Computed values

L12 Zr3Al by LAK => N(E) within ~0.4 eV of EF 0.760 states/eV per atom
β-W-type Nb3In by AM05 => N(E) within ~0.4 eV of EF 1.358 states/eV per atom